DFT results

compound  symmetry  case  method  remark  result
Co4W2Nb5Ti  I4/mmm, tetragonal  -  r2SCAN  -  average volume per atom 15.3 A^3/atom
PdSrSb  I41md, tetragonal  (100) surface plane, 4.5 Å thin film  r²SCAN+SOC  -  calculated electronic band gap 0.00 eV
ZrTiSb2  P21  (100) surface, 11.0 Å film  PET-OMat-S (machine-learned potential)  -  E_surf 1.07 J/m²
CoAlGe  P4/nmm  (100) surface, 11.7 Å film  PET-OMat-S (machine-learned potential)  -  E_surf 1.30 J/m²
Al2Pt2Co2NbTi  C222, orthorhombic  -  LDA  doubtful: it includes the strain energy of another functional's geometry  E_mix (ref. TiCoPtAl and NbCoPtAl, both I-4m2) 10.12 meV/atom
Zn2Li2Rb2Te3S  C2, monoclinic  -  r2SCAN  -  electron band mass 0.22 m₀
GaIn3TeSe3  -  two-dimensional structure  PBEsol+D3(BJ)  doubtful: it includes the strain energy of another functional's geometry  ΔE_mix vs. isostructural 2D In3GaSe4 and 2D In3GaTe4 9.033 meV/atom
ZnRh2Ba  R3m, rhombohedral  (11-20) surface plane, 8.7 Å thin film  HSE06  doubtful: it includes the strain energy of another functional's geometry  E_surf 1.11 J/m²
Co2TiSi  Fm-3m, cubic  (110) surface plane, 8.0 Å thin film  PBEsol  -  net magnetic moment μ 0.04 μ_B/atom
La3Ga6Si5Ge  R3  -  r2SCAN  -  average volume per atom 22.0 A^3/atom
PdFeSb4  P21/c, monoclinic  (001) surface plane, 12.8 Å thin film  LDA  -  density of electronic states g(E) within roughly 0.2 eV on either side of the Fermi level 0.545 states/eV per atom
Sn4CuAuPd2  P-3m1, trigonal  (11-20) surface plane, 10.3 Å thin film  r2SCAN  -  density of electronic states g(E) within roughly 0.2 eV on either side of the Fermi level 0.453 states/eV per atom